Task: estimate the B3LYP-D4/C-PCM result for the sixth transition state in the aqueous cleavage of the Si-O bond of SiF3-OSiH3 (a cluster model of SiO2) by NH2OH (by its O) (3 further explicit waters, etchant at 1 mol/L, associative path; at this point: Si-O breaks).
Answer: internuclear distance of the scissile Si–O bond to the leaving group 3.160 angstrom and magnitude of the imaginary vibrational frequency 52 cm^-1